Simulation summary

Formula & Symmetry & Case & Method & Remark & Result \\
\hline
YScSb2 & - & (001) film, about 8 Å thick ({110} on the underlying cubic axes), with As for the outermost Sb & HSE & - & electron affinity 3.36 eV \\
ordered In$_{0.875}$Ga$_{0.125}$Se & Cm & two-dimensional (2D) nanosheet, 2 layers thick & N12 & doubtful & ionization energy 5.31 eV \\
TaVFe$_{4}$ & F$\bar{4}$3m & neutral Ta-on-vanadium antisite, 24-site supercell & r2SCAN+rVV10 & - & electronic density of states near the Fermi level (within about 0.4 eV) 0.756 states/eV per atom; spin polarization near the Fermi level 30.21 %; total spin magnetic moment of the cell 35.68 μ_B; maximum local spin moment 2.319 μ_B \\
MnCo$_{4}$(110) surface & I4/m & thickness t = 3.9 Å & r²SCAN & - & work function Φ 4.70 eV \\